DFT results

Ba2Sn3 (Cmce) by DFT-r2SCAN -> bulk modulus 34 GPa
YMg2Al5 (I4/mmm) by DFT-r2SCAN -> reflectance (450 nm) 70 %, reflectance (550 nm) 70 %, reflectance (633 nm) 68 %, reflectance (650 nm) 68 %
PdZnMgF₆ (P3̄1c) by DFT-r2SCAN -> electrons per atom (filled shells, Zn 3d) 10, band centre from the valence band top (filled shells, Zn 3d) -3.72 eV, electrons per atom (filled shells, Pd 4d) 8.3, band centre from the valence band top (filled shells, Pd 4d) -1.27 eV, electrons per atom (filled shells, F 2p) 5.8, band centre from the valence band top (filled shells, F 2p) -3.54 eV
AlHf₆N (R3̄) by DFT-r2SCAN -> colour CIELAB (L*) 77, colour CIELAB (a*) 1, colour CIELAB (b*) 5, colour CIELAB (C*) 5
Ba2AgAu3As4 (P-4m2) by DFT-r2SCAN -> formation energy -0.62 eV/atom
Bi₃Pd₁₂Y (P4/mmm) by DFT-r2SCAN -> shear modulus 41.3 GPa, Young's modulus 113 GPa, Poisson ratio 0.37, density 12 g/cm³, hydrostatic bulk modulus 140 GPa, universal anisotropy index 0.27
HfAgAuIn (F-43m) by DFT-r2SCAN -> bulk modulus 134 GPa
Y3Si5ON9 (Pbcm) by r2SCAN shifted to the HSE06 gap -> refractive index at 589 nm (along a) 2.12, refractive index at 589 nm (along b) 2.16, refractive index at 589 nm (along c) 2.14